Calculated properties

Compound, Symmetry, Case, Theory, Theoretical bandgap [eV], experimental value
tungsten(IV) sulfide (WS2), P63/mmc, under an applied pressure of 3 GPa, HSE06, 1.16, "WS2 (2H, P63/mmc) at ambient pressure: band gap = 1.4 eV (bulk, indirect)"